Calculated properties

Crystal & Symmetry & Case & Method & Remark & Formation energy [eV per atom] \\
\hline
Al$_3$IrTa$_2$ & P6$_3$/mmc & - & AM05 & doubtful: it includes the strain energy of another functional's geometry & -0.56 \\
CrCa$_2$O$_3$I & P4/nmm & - & HSE06+D3(BJ) & doubtful: it includes the strain energy of another functional's geometry & -2.64 \\
SnTi$_5$ & Cmmm & - & PBEsol & - & -0.22 \\
Pt$_2$ZrSe$_3$Te$_3$ & P31m & - & r²SCAN+D3(BJ) & - & -0.63 \\
Pt$_3$OsY$_2$Si$_4$ & P$\bar{4}$m2 & - & SevenNet-l3i5 (machine-learned potential) & - & -1.02 \\
CuTaVO6 & P-1 & P-1 order with 67% unlike pairs & PBEsol & not the ground state & -2.14 \\
Ca$_2$CdSbBi & Cmc2$_1$ & - & PBEsol & - & -0.75 \\
Pb$_2$Cu$_2$Dy & I4/mmm & - & PBEsol & doubtful & -0.08 \\